Computed values

compound, symmetry, theory, result
trigonal CsYMgI6, P312, r2SCAN+rVV10, energy separation between the two highest valence bands 0.00 eV
monoclinic NaAuBr4, P2_1/c, r2SCAN+rVV10, sodium electric field gradient (Vzz) 0.51 ×10²¹ V/m²; EFG asymmetry parameter η at the Na site 0.90; unsigned quadrupole coupling constant (QCC) of Na 1.28 MHz; highest-frequency Na NQR line 0.722 MHz
tetragonal Hf2PdGa, P4/mmm, r2SCAN, ΔHf -0.52 eV/atom
tetragonal Rh4PdBe5, P4/mmm, r2SCAN, "ε″ (interband, 0.5 eV) 57; ε″ (interband, 0.75 eV) 34; ε″ (interband, 1 eV) 18; ε″ (interband, 1.25 eV) 13; ε″ (interband, 1.5 eV) 9.9; ε″ (interband, 2 eV) 8.9"
tetragonal La2MnIr3Si4, P-4m2, r2SCAN, average Bader volume of La 19.7 Å³; average Bader volume of Mn 13.1 Å³; average Bader volume of Ir 24.0 Å³; average Bader volume of Si 13.4 Å³
orthorhombic Ba2Zn3Sn, Fmmm, r2SCAN, width of the hyperbolic region 0.00 eV; mean interband ε″ (800–2500 nm) 34
triclinic KHg2ScCl8, P-1, r2SCAN+rVV10, occupied Cl 3p band center relative to the valence band maximum -1.55 eV
Pd5Pt6Ga, Immm, r2SCAN, calculated Eg 0.00 eV